Computed values

H-terminated Si(111) with one H per top-layer Si atom, etch step (*Si)SiF3 + H2O2(g) → *Si(OH) + SiF3(OH)(g) (H2O2 breaking the last Si-Si back bond; once the site has reacted with 2 HF), 1.15 nm^2 surface supercell by HSE06-D3(BJ)//r²SCAN+rVV10 (remark: not checked against measurements) -> ΔE_ads before reaction (negative if bound) -0.25 eV, energy of reaction between the separated reactants and the separated products -5.01 eV, final-state energy before desorption, relative to the separated reactants -5.48 eV, desorption energy (E_des) of the gas-phase product 0.46 eV